PBE+D3(BJ) run on Hg1 S3 Sn1 (R-3) finished: energy of formation = -0.42 eV per atom
PBEsol+SOC run on dinickel germanide (Ni2Ge) (Pnma), -3% biaxial strain in (100), no Poisson relaxation finished: density of states within about 0.4 eV of the Fermi level = 0.437 states/eV per atom
LDA run on C2 N3 Nb5 (R-3m), under 8 GPa finished: density of states within about 0.2 eV of the Fermi level = 0.426 states/eV per atom
PBEsol run on Hg1 S4 Zn3 (P3m1) finished: energy of formation = -0.65 eV per atom
SevenNet-l3i5+D3(BJ) (machine-learned potential) run on Al1 In1 O3 (R32), +2% biaxial strain in (10-10), no Poisson relaxation finished: energy relative to the unstrained cell = 10.85 meV/atom, mean in-plane stress, positive in tension = 7.814 GPa
PET-OMAD-S (machine-learned potential) run on Ta2NbVSi4 (Pmmm) finished: volume = 14.8 Å³ per atom
PET-OMat-S (machine-learned potential) run on K2CuClBr2 (P3m1) (remark: without LO-TO splitting) finished: top optical phonon = 185 cm⁻¹
EAM (force field) run on Ag1 Cu2 Ni1 (P2/m) finished: lowest optical phonon at the zone centre (negative if imaginary) = 34.99 cm⁻¹
PBEsol run on Na6 O1 Se5 (P3) finished: energy of formation = -0.84 eV per atom
PBE run on hcp Mg (P63/mmc) (remark: without LO-TO splitting) finished: top optical phonon = 250 cm⁻¹ [expt.: highest zone-centre phonon 7.23 THz, or 241 cm⁻¹ (hcp, 290 K, Γ3+ mode, from force-constant fit to measured phonon data)]
HSE06@PBE run on pyrochlore yttrium hafnate (Fd-3m), (001) in-plane biaxial strain of -3% finished: theoretical band gap = 4.63 eV
PBE+U run on Bi1 Li3 Ni2 O6 (C2/m) finished: energy of formation = -1.71 eV per atom